Calculated properties

Calculations on a neutral Se atom interacting with a neutral Xe atom in vacuum (most stable electronic state found, E = 0 for the dissociated atoms) with scalar-relativistic LDA (remark: not checked against measurements) yield an interatomic potential at 3.5 Å of -0.159 eV.

With scalar-relativistic PBE0, we obtain for an isolated pair of neutral C and Nb atoms (lowest electronic state found, relative to the separate atoms) (remark: not checked against measurements) an interatomic potential at 0.4 Å of 991.1 eV, an interatomic potential at 0.45 Å of 716.7 eV, an interatomic potential at 0.5 Å of 531.5 eV, an interatomic potential at 0.6 Å of 307.2 eV, an interatomic potential at 0.7 Å of 180.2 eV and an interatomic potential at 0.8 Å of 104.5 eV.